First-principles data

gaseous MnMe, name: methylmanganese / binary-encounter-Bethe (BEB) theory on G0W0 levels//ωB97X-D3(BJ) (remark: not checked against measurements; a ground state's spin is unsure) / σ_ion (total, electron impact, 8 eV): 0.257 Å² / σ_ion (total, electron impact, 10 eV): 0.696 Å² / σ_ion (total, electron impact, 12 eV): 1.29 Å² / σ_ion (total, electron impact, 15 eV): 2.32 Å² / σ_ion (total, electron impact, 20 eV): 3.96 Å² / σ_ion (total, electron impact, 30 eV): 5.99 Å²